Formula; System; Theory; Remark; Result
bare TiN(100) surface; "reaction Si2Cl6 → Si(SiCl3)Cl2* + Cl* at a full inhibitor layer of aniline (bound by aniline → C6H6N* + ½ H2; 4.5 per nm²), simulation cell cross-section 1.78 nm²"; r²SCAN+rVV10; "not checked against measurements; the top may be a constrained point on the way into the layer"; "ETS relative to the separated reactants 1.62 eV; TS energy on the inhibited surface relative to that on the uninhibited surface, each at its best site 4.56 eV"
OH- and H-passivated Si(100)-(2×1) with one of each on every dimer and the OH groups lined up on a single side of the row; "reaction O-[C3H9Si]* + HfCl4 → O-HfCl3* + [C3H9Si]Cl at a full inhibitor layer of (dimethylamino)trimethylsilane (bound by SiMe3(NMe2) + H* → SiC3H9* + C2H7N; 3.4 per nm²), less one molecule per cell,, simulation cell cross-section 1.18 nm²"; r²SCAN+rVV10; -; "transition-state Si–Cl distance (reacting atoms) 2.49 angstrom; transition-state Hf–O distance (reacting atoms) 2.44 angstrom; transition-state Si–O distance (reacting atoms) 2.03 angstrom; transition-state Hf–Cl distance (reacting atoms) 2.57 angstrom"
clean copper (111) surface; "reaction Al(iBu)3 → AlC8H18* + C4H8* + H* (in which further bonds part too; Al(iBu)3 = triisobutylaluminium), 1.48 nm² periodic slab, gas held at 10 Pa"; transition-state theory on optB88-vdW//r²SCAN+rVV10; "r2SCAN+rVV10 missed its lab check on sticking probabilities; a lower path may exist"; "Arrhenius parameter Ea for the rate constant from the adsorbed state at 250 °C 0.83 eV; lg(k/s⁻¹) for the reaction starting from the adsorbed state, 250 °C 4.4; lg of the reactive collision probability at the surface at 250 °C 0.0"
Cl-terminated monoclinic HfO₂(1̄11) (2.3 terminal and 6.9 bridging Cl nm⁻²); methoxo(methyl)bis(methylcyclopentadienyl)hafnium adsorbed, simulation cell cross-section 1.31 nm²; HSE06-D3(BJ)//r²SCAN+rVV10; "not checked against measurements; includes the strain of a crowded layer"; adsorption energy for molecular (undissociated) adsorption, negative if favorable -0.96 eV
clean molybdenum (110) surface; "reaction Mo(CO)6 → Mo(CO)5* + CO* at a full inhibitor layer of butanethiol (bound by BuSH → C4H9S* + ½ H2; 5.9 per nm²), 1.54 nm² periodic slab, gas held at 10 Pa"; transition-state theory on r²SCAN+rVV10; "not checked against measurements; a higher saddle may lie on the way; from a constrained structure, not a true saddle; other bonds change too; the inhibitors move aside, over an unknown barrier; the top is only an upper limit; the top may be a constrained point on the way into the layer; with estimated vibrations"; "lg(r_net / s⁻¹) per site, competing pathways excluded, T = 150 °C -17.6; lg(r_net / s⁻¹) per site, competing pathways excluded, T = 250 °C -14.7; lg(r_net / s⁻¹) per site, competing pathways excluded, T = 350 °C -12.7"
clean ruthenium (0001) surface; "bis(acetylacetonato)dicarbonylruthenium adsorbed on a full inhibitor layer of acetylacetone (enol) (bound by Hacac → C5H7O2* + ½ H2; 2.5 per nm²), 1.57 nm² periodic slab, gas held at 10 Pa"; transition-state theory on rev-vdW-DF2//r²SCAN+rVV10; "not checked against measurements; the adsorbed precursor has a lower state, perhaps behind a barrier; the inhibitors move aside, over an unknown barrier; with estimated vibrations"; log10(equilibrium coverage) of the molecularly adsorbed species at 250 °C, as a fraction of sites and with reactions neglected -9.0
OH-covered wurtzite CoO(0001) (5.7 bridging OH/nm²) as a model for the native oxide on Co; reaction O-H* + Mo(NtBu)2(NMe2)2 → O-Mo(NtBu)(NHtBu)(NMe2)2* (Mo(NtBu)2(NMe2)2 = bis(tert-butylimido)bis(dimethylamido)molybdenum), simulation cell cross-section 1.40 nm²; r²SCAN+rVV10; this method missed its lab check on barriers; "transition-state energy relative to the adsorbed state 0.41 eV; ETS relative to the separated reactants -1.52 eV"
hydroxylated monoclinic ZrO2(-111), with 4.5 bridging OH per nm², carrying the product of O-H* + MoO2(acac)2 → O-MoO2(acac)* + Hacac; reaction MoO2(acac)* + H2 → MoHO2* + Hacac, simulation cell cross-section 1.33 nm²; r²SCAN+rVV10; -; length of the new Mo-H bond in the product 1.73 angstrom